Calculated properties

| Compound | Symmetry | Case | Functional | Remark | Formation energy from the elements [eV atom⁻¹] |
|---|---|---|---|---|---|
| CuBaGe3 | I4mm | - | DFT-r2SCAN | - | -0.37 |
| Pt8Ta | I4/mmm | - | BEEF-vdW | doubtful: it includes the strain energy of another functional's geometry | -0.38 |
| ordered Mg0.5Cd0.5Te | I-42d | - | MACE-MPA-0 (machine-learned potential) | - | -0.69 |
| MgIrO4 | P21/c | - | DFT-r2SCAN | - | -1.44 |
| HfSbSe4 | C2/m | 2D form, 1-layer | optB88-vdW | - | -0.66 |
| Ga6Sr | P4/mmm | - | MACE-MPA-0 (machine-learned potential) | - | -0.29 |
| Hf5Te8 | C2/m | - | DFT-PBEsol | - | -0.81 |
| TaMo2B2 | P4/mbm | - | PET-OMat-S (machine-learned potential) | - | -0.46 |
| ordered TaSe0.25S1.75 | Pm | - | r2SCAN+D3(BJ) | - | -1.22 |
| PtTa2Se6 | C2/m | sheet, 1 layer | optB88-vdW | doubtful: it includes the strain energy of another functional's geometry | -0.59 |
| Cr3Mo3Ge2 | R32 | - | OFR2 | doubtful: it includes the strain energy of another functional's geometry | -0.07 |
| CoMg2Br6 | P-31m | - | r2SCAN+rVV10 | - | -1.55 |
| Hf3TiW4As8 | Cm | - | PET-OMAD-S (machine-learned potential) | - | -0.47 |
| Ti2Co3Ir | Pmn21 | - | DFT (LDA) | doubtful: it includes the strain energy of another functional's geometry | -0.49 |
| AlGaSc2N4 | C2/m | - | DFT-r2SCAN | - | -1.44 |
| Nb4SiBi2 | I4/mcm | - | DFT-r2SCAN | - | -0.32 |
| Pt4Y4Sr | C2/m | - | PET-OMAD-S (machine-learned potential) | - | -1.01 |
| InAl3N2P2 | P3m1 | - | PET-MAD-S 1.6 (machine-learned potential) | - | -0.54 |
| AgGeSeS2 | C2/m | - | r2SCAN+D3(BJ) | - | -0.25 |
| Ti2ZrHf6 | P6/mmm | - | MACE-MPA-0 (machine-learned potential) | - | 0.05 |
| SnHfO4 | P2/c | - | DFT-r2SCAN | - | -2.81 |
| Al4InAsSb4 | R3m | - | DFT-HSE06 | - | -0.30 |
| ordered In0.5Al0.5N | Pna21 | - | optB88-vdW | doubtful: it includes the strain energy of another functional's geometry | -0.86 |
| Ir7Y4Ge6 | Im-3m | - | PET-OMat-S (machine-learned potential) | - | -0.87 |